A neutral Ga vacancy (site 2 of 3) in Ga3AlP3As in R3m (32-atom cell) was studied in DFT (PBEsol) (remark: doubtful), where its net spin magnetic moment per cell equals 0.185 μ_B and its maximum spin magnetic moment on a single atom equals 0.041 μ_B.

A neutral selenium vacancy (V_Se) (site 3 of 4) in trigonal NbSeTe in P3m1 (36 atoms per supercell) was studied in PBE+D3(BJ), where its mean radial shift ⟨Δr⟩ of the defect's first neighbours (negative if inward) equals 0.277 angstrom and its largest host-atom relaxation distance equals 0.609 angstrom.

Within DFT (PBEsol), cubic Na₄RbK₃Te₄ in P4̄3m is found to have a static relative permittivity of 8.

Within DFT (PBEsol), a neutral silicon vacancy (V_Si) (site 5 of 5) in tetragonal SnGeSi₁₄ in P4̄2m (supercell size: 32 atoms, reference: pure elements) is found to have a ΔE_f of 3.5 eV.